Simulation summary

crystal  symmetry  method  result
CaPtF6  R-3  r2SCAN  max. polar LO freq. 648 cm-1
NbRuP  Pnma  HSE06 + SOC  intrinsic electrical conductivity in the c direction divided by the relaxation time at room temperature 53 ×10¹⁸ per Ω m s; intrinsic electrical conductivity in the c direction divided by the relaxation time at 600 K 54 ×10¹⁸ per Ω m s; intrinsic electrical conductivity in the c direction divided by the relaxation time at 900 K 57 ×10¹⁸ per Ω m s